First-principles data

Within r2SCAN, a neutral vacancy on the silver sublattice (site 1 of 5) in Ag12GaSn3 (P4/mmm, No. 123) (simulation box of 32 atoms) is found to have a density of electronic states g(E) within roughly 0.4 eV on either side of the Fermi level of 0.307 states/eV per atom.

Within MS-PBEl, phosphorus replacing carbon (site 2 of 4) in C7Hf5Ti2 (P-1, No. 2) (1 in every 14 substituted) is found to have a density of electronic states g(E) within roughly 0.4 eV on either side of the Fermi level of 0.154 states/eV per atom.

Within HSE06, neutral gallium on the magnesium site in C2GaMgV4 (P-6m2, No. 187) (simulation box of 32 atoms) is found to have a density of electronic states g(E) within roughly 0.4 eV on either side of the Fermi level of 0.413 states/eV per atom.

Ir3Nb (Pm-3m, No. 221) was studied in r2SCAN+rVV10, where its density of electronic states g(E) within roughly 0.4 eV on either side of the Fermi level equals 0.384 states/eV per atom.

A neutral vacancy on the gold sublattice in AuCNb2 (R-3m, No. 166) (simulation box of 28 atoms) was studied in r2SCAN, where its density of electronic states g(E) within roughly 0.4 eV on either side of the Fermi level equals 0.512 states/eV per atom.

RuNbO4 (P-421m) was studied in PBEsol, where its density of electronic states g(E) within roughly 0.4 eV on either side of the Fermi level equals 0.352 states/eV per atom, its G_Hill equals 109.9 GPa, its Young's modulus E in the Hill approximation equals 290.4 GPa, its C11 equals 358.5 GPa, its C12 equals 267.1 GPa and its C13 equals 198.9 GPa.

Pt substituting for Ni in MnFePdNi (P3m1) (25% Pt) was studied in TM (remark: doubtful), where its density of electronic states g(E) within roughly 0.4 eV on either side of the Fermi level equals 1.049 states/eV per atom, its spin polarization near the Fermi level equals 0.55 %, its total spin moment ms of the cell equals 1.732 μ_B and its maximum site-projected spin moment equals 2.138 μ_B.

Silicon replacing copper in infinite-layer CuO2Sr (1 in every 8 substituted) was studied in r2SCAN+SOC, where its density of electronic states g(E) within roughly 0.4 eV on either side of the Fermi level equals 0.245 states/eV per atom.

Li substituting for Ag in Ca2AgAl7 (P4mm) (1 in 4) was studied in LDA, where its density of electronic states g(E) within roughly 0.4 eV on either side of the Fermi level equals 0.270 states/eV per atom.

A neutral C interstitial in Nb5WC3 (P3m1) (36-atom cell) was studied in r2SCAN+SOC, where its density of electronic states g(E) within roughly 0.4 eV on either side of the Fermi level equals 0.342 states/eV per atom.

Platinum replacing iridium in Ir4MgY (F-43m, No. 216) (doped with 6.25% platinum) was studied in PBEsol (remark: doubtful: the k-mesh, or the interpolation on it, may be too coarse), where its density of electronic states g(E) within roughly 0.4 eV on either side of the Fermi level equals 0.777 states/eV per atom.

Within rSCAN, neutral ruthenium on the zirconium site (site 3 of 3) in AlRu6Zr5 (Immm, No. 71) (simulation box of 24 atoms) is found to have a density of electronic states g(E) within roughly 0.4 eV on either side of the Fermi level of 0.466 states/eV per atom.

Within r2SCAN+SOC, carbon replacing nitrogen (site 2 of 2) in γ-N3Nb4 (1 in every 15 substituted) is found to have a density of electronic states g(E) within roughly 0.4 eV on either side of the Fermi level of 0.394 states/eV per atom.

GaPdRuZn (F-43m, No. 216) was studied in r2SCAN, where its density of electronic states g(E) within roughly 0.4 eV on either side of the Fermi level equals 0.340 states/eV per atom.

A neutral interstitial hydrogen atom in IrMoO6Ru (P3m1, No. 156) (simulation box of 36 atoms) was studied in MS-PBEl, where its density of electronic states g(E) within roughly 0.4 eV on either side of the Fermi level equals 0.221 states/eV per atom, its spin polarization near the Fermi level equals -0.63 %, its total spin moment ms of the cell equals 7.801 μ_B and its maximum site-projected spin moment equals 1.738 μ_B.

Within LDA, C3V4 (Cmmm, No. 65) is found to have a density of electronic states g(E) within roughly 0.4 eV on either side of the Fermi level of 0.595 states/eV per atom.

Within HSE06, a neutral vacancy on the calcium sublattice in AgAs3Ca2Cu4 (P-4m2, No. 115) (simulation box of 30 atoms) is found to have a density of electronic states g(E) within roughly 0.4 eV on either side of the Fermi level of 0.202 states/eV per atom.

Phosphorus replacing nitrogen in NTi3Zn3 (Fd-3m, No. 227) (1 in every 4 substituted) was studied in HISS, where its density of electronic states g(E) within roughly 0.4 eV on either side of the Fermi level equals 0.485 states/eV per atom.

The neutral antimony self-interstitial in Au2NiSb6 (P-31m, No. 162) (simulation box of 27 atoms) was studied in HSE06, where its density of electronic states g(E) within roughly 0.4 eV on either side of the Fermi level equals 0.422 states/eV per atom.

Within WC, Ni3PtSi2 (P4mm, No. 99) is found to have a density of electronic states g(E) within roughly 0.4 eV on either side of the Fermi level of 0.248 states/eV per atom.

Within TM, scandium replacing hafnium in Fe4HfMo (F-43m, No. 216) (1 in every 4 substituted) is found to have a density of electronic states g(E) within roughly 0.4 eV on either side of the Fermi level of 1.245 states/eV per atom, a spin polarization near the Fermi level of 13.06 % and a maximum site-projected spin moment of 1.939 μ_B.

A15 IrTi3 (Pm-3n, No. 223) was studied in r2SCAN, where its density of electronic states g(E) within roughly 0.4 eV on either side of the Fermi level equals 1.233 states/eV per atom.

NiRh2Ti (P4/mmm, No. 123) was studied in HISS, where its density of electronic states g(E) within roughly 0.4 eV on either side of the Fermi level equals 0.559 states/eV per atom.

Within BEEF-vdW, Ag5Cu3 (R-3m, No. 166) is found to have a density of electronic states g(E) within roughly 0.4 eV on either side of the Fermi level of 0.306 states/eV per atom.